First-principles data

A defect pair of an Al atom occupying a Hf lattice site and interstitial H in m-HfO2 (net spin 1 μB at charge -1 and 0 μB at charge -2, in a metastable form at charge -1) was studied in DFT-HSE06 (remark: one charge is never the lowest (negative U); it has rearranged away from the named sites; such values missed their lab check), where its relaxation energy (charge -1, from the geometry of charge -2) equals 1.62 eV and its relaxation energy (charge -2, from the geometry of charge -1) equals 1.97 eV.
Within DFT-r2SCAN, interstitial H in AlN (net spin 0 μB at charge +1 and 1 μB at charge 0, in a metastable form at charge +1) (remark: one charge is never the lowest (negative U); from an extrapolated curve; such values missed their lab check) is found to have a relaxation energy (charge 0, from the geometry of charge +1) of 2.66 eV.
Interstitial Ir in GaN (net spin 1 μB at charge +2 and 0 μB at charge +1) was studied in DFT-HSE06 (remark: one charge is never the lowest (negative U); such values missed their lab check), where its relaxation energy (charge +2, from the geometry of charge +1) equals 0.56 eV, its Huang Rhys factor (charge +2, from the geometry of charge +1) equals 13, its effective phonon energy (charge +2, along the +2/+1 configuration coordinate) equals 36 meV, its relaxation energy (charge +1, from the geometry of charge +2) equals 0.63 eV, its Huang Rhys factor (charge +1, from the geometry of charge +2) equals 13 and its effective phonon energy (charge +1, along the +2/+1 configuration coordinate) equals 43 meV.
P on O's site in MgO (Fm-3m) (net spin 0 μB at charge +5 and 1 μB at charge +4) was studied in DFT-HSE06 (remark: it has rearranged away from the named sites; one charge is never the lowest (negative U); an unsure charge correction; such values missed their lab check), where its relaxation energy (charge +5, from the geometry of charge +4) equals 3.22 eV and its relaxation energy (charge +4, from the geometry of charge +5) equals 2.09 eV.
A defect pair of a C substitutional and a Si vacancy in Si (net spin 1 μB at charge -1 and 0 μB at charge -2) was studied in HISS (remark: the spin is unsure; such values missed their lab check), where its relaxation energy (charge -1, from the geometry of charge -2) equals 0.41 eV, its Huang Rhys factor (charge -1, from the geometry of charge -2) equals 22, its effective phonon energy (charge -1, along the -1/-2 configuration coordinate) equals 18 meV, its relaxation energy (charge -2, from the geometry of charge -1) equals 0.26 eV, its Huang Rhys factor (charge -2, from the geometry of charge -1) equals 17 and its effective phonon energy (charge -2, along the -1/-2 configuration coordinate) equals 15 meV.
A P atom occupying a N lattice site in β-Si3N4 (on the N site with 3 Si neighbours at a mean 1.74 Å, net spin 1 μB at charge +1 and 0 μB at charge 0, in a metastable form at charge +1) was studied in DFT-r2SCAN (remark: one charge is never the lowest (negative U); from an extrapolated curve; such values missed their lab check), where its relaxation energy (charge +1, from the geometry of charge 0) equals 0.85 eV.
Within DD-r2SCAN, a Ge atom occupying a Si lattice site in α-quartz SiO2 (P3_221) (net spin 0 μB at charge 0 and 1 μB at charge -1) (remark: the same atoms are lower as another defect; from an extrapolated curve; such values missed their lab check) is found to have a relaxation energy (charge -1, from the geometry of charge 0) of 3.02 eV.
Pd on Al's site in alpha-Al2O3 (R-3c) (net spin 1 μB at charge 0 and 2 μB at charge -1) was studied in DFT-HSE06 (remark: such values missed their lab check), where its relaxation energy (charge 0, from the geometry of charge -1) equals 1.36 eV, its Huang Rhys factor (charge 0, from the geometry of charge -1) equals 20, its effective phonon energy (charge 0, along the 0/-1 configuration coordinate) equals 58 meV, its relaxation energy (charge -1, from the geometry of charge 0) equals 1.49 eV, its Huang Rhys factor (charge -1, from the geometry of charge 0) equals 23 and its effective phonon energy (charge -1, along the 0/-1 configuration coordinate) equals 56 meV.
A missing O atom in monoclinic ZrO2 (on the O site with 4 Zr neighbours at a mean 2.21 Å, net spin 0 μB at charge 0 and 1 μB at charge -1) was studied in DFT-r2SCAN (remark: from an extrapolated curve; such values missed their lab check), where its relaxation energy (charge -1, from the geometry of charge 0) equals 0.55 eV and its Huang Rhys factor (charge -1, from the geometry of charge 0) equals 12.
Si on P's site in zinc-blende InP (F-43m) (net spin 1 μB at charge 0 and 0 μB at charge -1) was studied in DFT-r2SCAN (remark: depends on the cell's size; such values missed their lab check), where its relaxation energy (charge 0, from the geometry of charge -1) equals 0.05 eV, its Huang Rhys factor (charge 0, from the geometry of charge -1) equals 2.4, its effective phonon energy (charge 0, along the 0/-1 configuration coordinate) equals 12 meV, its relaxation energy (charge -1, from the geometry of charge 0) equals 0.06 eV, its Huang Rhys factor (charge -1, from the geometry of charge 0) equals 2.8 and its effective phonon energy (charge -1, along the 0/-1 configuration coordinate) equals 16 meV.
A Mo atom occupying an In lattice site in bixbyite In2O3 (Ia-3) (on the In site with 6 O neighbours at a mean 2.19 Å, net spin 1 μB at charge +2 and 2 μB at charge +1, in a metastable form at charge +2) was studied in DFT-r2SCAN (remark: such values missed their lab check), where its relaxation energy (charge +2, from the geometry of charge +1) equals 0.77 eV, its Huang Rhys factor (charge +2, from the geometry of charge +1) equals 14, its effective phonon energy (charge +2, along the +2/+1 configuration coordinate) equals 53 meV and its effective phonon energy (charge +1, along the +2/+1 configuration coordinate) equals 51 meV.
Within DFT-HSE06, interstitial H in 4H-SiC (P63mc) (net spin 0 μB at charge +1 and 1 μB at charge 0) (remark: one charge is never the lowest (negative U); such values missed their lab check) is found to have a relaxation energy (charge +1, from the geometry of charge 0) of 2.56 eV.
A Ge vacancy in Ge (net spin 1 μB at charge -3 and 0 μB at charge -4) was studied in DFT-HSE06 (remark: such values missed their lab check), where its relaxation energy (charge -3, from the geometry of charge -4) equals 0.05 eV, its Huang Rhys factor (charge -3, from the geometry of charge -4) equals 4.7, its effective phonon energy (charge -3, along the -3/-4 configuration coordinate) equals 10 meV, its relaxation energy (charge -4, from the geometry of charge -3) equals 0.07 eV, its Huang Rhys factor (charge -4, from the geometry of charge -3) equals 5.6 and its effective phonon energy (charge -4, along the -3/-4 configuration coordinate) equals 12 meV.
A missing Ga atom in beta-Ga2O3 (C2/m) (on the Ga site with 4 O neighbours at a mean 1.84 Å, net spin 2 μB at charge +1 and 1 μB at charge 0) was studied in DD-r2SCAN (remark: the same atoms are lower as another defect; one charge is never the lowest (negative U); such values missed their lab check), where its relaxation energy (charge +1, from the geometry of charge 0) equals 1.42 eV, its Huang Rhys factor (charge +1, from the geometry of charge 0) equals 40, its effective phonon energy (charge +1, along the +1/0 configuration coordinate) equals 31 meV, its relaxation energy (charge 0, from the geometry of charge +1) equals 1.45 eV, its Huang Rhys factor (charge 0, from the geometry of charge +1) equals 40 and its effective phonon energy (charge 0, along the +1/0 configuration coordinate) equals 32 meV.
Interstitial Mn in zinc-blende SiGe (F-43m) (an ordered alloy, net spin 4 μB at charge +1 and 3 μB at charge 0) was studied in HISS (remark: the spin is unsure; one charge would lose its carrier to a band; such values missed their lab check), where its relaxation energy (charge +1, from the geometry of charge 0) equals 0.10 eV, its Huang Rhys factor (charge +1, from the geometry of charge 0) equals 5.3, its effective phonon energy (charge +1, along the +1/0 configuration coordinate) equals 18 meV, its effective phonon energy (charge 0, along the +1/0 configuration coordinate) equals 18 meV and its emission width at 0 K (hole capture at charge 0) equals 0.09 eV.
A vacancy of Zr in HfZrO4 (Pc) (net spin 1 μB at charge -1 and 0 μB at charge -2) was studied in DFT-r2SCAN (remark: from an extrapolated curve; such values missed their lab check), where its relaxation energy (charge -1, from the geometry of charge -2) equals 1.04 eV and its Huang Rhys factor (charge -1, from the geometry of charge -2) equals 25.
Within DD-r2SCAN, Ag on Ti's site in rutile TiO2 (P42/mnm) (net spin 0 μB at charge -1 and 1 μB at charge -2, in a metastable form at charge -2) (remark: the spin is unsure; a lower electronic state was found; depends on the cell's size; such values missed their lab check) is found to have a relaxation energy (charge -1, from the geometry of charge -2) of 0.96 eV, a Huang Rhys factor (charge -1, from the geometry of charge -2) of 22, an effective phonon energy (charge -1, along the -1/-2 configuration coordinate) of 36 meV, a relaxation energy (charge -2, from the geometry of charge -1) of 1.07 eV, a Huang Rhys factor (charge -2, from the geometry of charge -1) of 33 and an effective phonon energy (charge -2, along the -1/-2 configuration coordinate) of 27 meV.
Within DFT-HSE06, N on O's site in wurtzite ZnO (P63mc) (net spin 1 μB at charge 0 and 0 μB at charge -1) (remark: this level is far from its measurements; such values missed their lab check) is found to have a relaxation energy (charge 0, from the geometry of charge -1) of 0.67 eV, a Huang Rhys factor (charge 0, from the geometry of charge -1) of 21, an effective phonon energy (charge 0, along the 0/-1 configuration coordinate) of 26 meV, a relaxation energy (charge -1, from the geometry of charge 0) of 0.74 eV, a Huang Rhys factor (charge -1, from the geometry of charge 0) of 22 and an effective phonon energy (charge -1, along the 0/-1 configuration coordinate) of 28 meV.
A missing Zn atom in monoclinic ZnGaInO4 (P2/m) (with its cations ordered, net spin 0 μB at charge 0 and 1 μB at charge -1, in a metastable form at charge 0) was studied in DFT-r2SCAN (remark: one charge is never the lowest (negative U); may be a broken-symmetry spin state; such values missed their lab check), where its relaxation energy (charge 0, from the geometry of charge -1) equals 0.30 eV, its Huang Rhys factor (charge 0, from the geometry of charge -1) equals 5.5, its effective phonon energy (charge 0, along the 0/-1 configuration coordinate) equals 21 meV, its relaxation energy (charge -1, from the geometry of charge 0) equals 0.33 eV, its Huang Rhys factor (charge -1, from the geometry of charge 0) equals 6.2 and its effective phonon energy (charge -1, along the 0/-1 configuration coordinate) equals 27 meV.